G0W0@ωB97X-D3(BJ)//ωB97X-D3(BJ) run on gaseous NiH(iPr-amd), name: (N,N'-diisopropylacetamidinato)hydridonickel (remark: not checked against measurements) finished: electron binding energy of occupied level 37, numbered downward from the highest with degenerate levels taken together = 15.3 eV, electron binding energy of occupied level 38, numbered downward from the highest with degenerate levels taken together = 15.4 eV, electron binding energy of occupied level 39, numbered downward from the highest with degenerate levels taken together = 15.5 eV, electron binding energy of occupied level 40, numbered downward from the highest with degenerate levels taken together = 16.3 eV, electron binding energy of occupied level 41, numbered downward from the highest with degenerate levels taken together = 16.8 eV, electron binding energy of occupied level 42, numbered downward from the highest with degenerate levels taken together = 17.5 eV